* TaIr (space group I41/amd), (100) surface, 9.7 Å film: mBEEF work function 4.57 eV